silanol-terminated SiO2 (α-cristobalite, (101) face) with 4.9 single ≡Si–OH sites per nm², C atom (in C2H3Cl2HfO2; bonded to 2 O and C) of the adsorbed product of the step O-HfCl3* + AcOH → O-HfCl2(OAc)* + HCl (earlier: HfCl4 binds at O-H and loses Cl as HCl), coverage 0.61 per nm²
functional: r2SCAN ΔSCF on r2SCAN+rVV10 geometries
remark: its lab check passed, but had no case like this; the product may have lower forms; less sure, as electrons probably drifted into a level that the hole pulls down
C 1s binding energy (referenced to the vacuum level of the adsorbate-free surface, calibrated to one measured line): 294.99 eV

hydroxylated (001) surface of anatase TiO2 with 4.7 terminal OH groups per nm², C atom (in C7H20NSi, which has no bond to the surface; bonded to 3 H and Si; C-Si 1.85 Å; one of 2 alike) of reacted SiMe3(NEt2) (turned into C7H20NSi (with H from the slab, with no bond to the surface)), coverage 0.78 per nm²
functional: PBEsol ΔSCF on r2SCAN+rVV10 geometries
remark: its lab check passed, but had no case like this; the real surface's full reconstruction is left out; other products may be lower
C 1s binding energy (referenced to the vacuum level of the adsorbate-free surface, calibrated to one measured line): 290.19 eV

bare Co(0001) surface, C atom (bonded to 2 H, C and Ga; C-C 1.53 Å, C-Ga 2.05 Å; one of 2 alike) of intact adsorbed GaEt3, coverage 1.19 per nm²
functional: r2SCAN ΔSCF on r2SCAN+rVV10 geometries
remark: its lab check passed, but had no case like this; at best metastable, as a reacted form is lower
EB(C 1s) (EF = 0, calibrated to one experimental line): 283.13 eV

bare amorphous Al2O3, C atom (in C2H6Ga; bonded to 3 H and Ga; one of 2 alike) of reacted GaMe3 (split into C2H6Ga (on O) and CH3 (on Al)), coverage 0.90 per nm²
functional: r2SCAN ΔSCF on r2SCAN+rVV10 geometries
remark: its lab check passed, but had no case like this; one small patch, and a learned potential made the glass; other products may be lower
C 1s binding energy (referenced to the vacuum level of the adsorbate-free surface, calibrated to one measured line): 289.21 eV

Ru(0001)-(2×2) with 0.25 ML of O in hcp sites, C atom (bonded to 3 H and C; 2.6 Å above the adsorbate-free surface's top heavy atom; one of 2 alike) of intact adsorbed SiH2(NEt2)2, coverage 0.57 per nm²
functional: r2SCAN ΔSCF on r2SCAN+rVV10 geometries
remark: its lab check passed, but had no case like this; partly dissociated, with a bond stretched by over 18%; at best metastable, as a reacted form is lower; a bond of the surface opens
EB(C 1s) (EF = 0, calibrated to one experimental line): 284.44 eV

clean (10-10) surface of AlN, C atom (in C9H24HfN3; bonded to 3 H and N; C-N 1.45 Å; one of 2 alike) of reacted Hf(NEtMe)4 (split into C9H24HfN3 (on Al and N) and C3H8N (on Al)), coverage 0.59 per nm²
functional: HSE06 ΔSCF on r2SCAN+rVV10 geometries
remark: its lab check passed, but had no case like this; other products may be lower
C 1s binding energy (referenced to the vacuum level of the adsorbate-free surface, calibrated to one measured line): 290.94 eV

clean NiSi(010) slab (Miller indices referred to the Pnma cell with b shortest), C atom (bonded to 3 H and C; one of 2 alike) of intact adsorbed SiH3(NEt2), coverage 0.89 per nm²
functional: RPBE ΔSCF on r2SCAN+rVV10 geometries
remark: its lab check passed, but had no case like this; the thin slab distorts; the surface is metastable, as it has a lower form
EB(C 1s) (EF = 0, calibrated to one experimental line): 285.13 eV

amorphous InGaZnO4 with a surface OH density of 6.9 nm⁻², C atom (in C3H10NOSn; bonded to 3 H and N; one of 2 alike) of the adsorbed product of the step O-SnMe(NMe2)2* + H2O → O-SnMe(NMe2)(OH)* + HNMe2 (earlier: SnMe(NMe2)3 binds at O-H and loses NMe2 as HNMe2), coverage 0.86 per nm²
functional: HSE06 ΔSCF on r2SCAN+rVV10 geometries
remark: its lab check passed, but had no case like this; one small patch, and a learned potential made the glass; the surface is metastable, as it has a lower form; the product may have lower forms
C 1s binding energy (referenced to the vacuum level of the adsorbate-free surface, calibrated to one measured line): 290.73 eV